Calculated properties

A defect pair of oxygen replacing nitrogen and oxygen replacing nitrogen in h-BN [P6₃/mmc] (at the measured lattice, charge -1, spin 1/2, about C1 symmetry, nucleus: B with 1 O at 1.40 Å and 2 N at 1.46 to 1.50 Å, 2.14 Å from the atom with the most spin) was studied in HSE06 (remark: in a test radical the isotropic part was over 25% off the all-electron value), where its isotropic ¹¹B hyperfine coupling a equals 4.90 MHz and its axial ¹¹B hyperfine coupling b (A∥ = a + 2b) equals 6.85 MHz.